crystal; symmetry; system; theory; result
Pd3Pt3CoMn; P-4m2, no. 115; on the lattice of MnCoPt3Ni3; DFT-r2SCAN; net magnetization 1.0 Bohr magnetons per atom
Pb2CGe; R3m, no. 160; -; SCAN; DOS at the Fermi level 0.231 states/eV per atom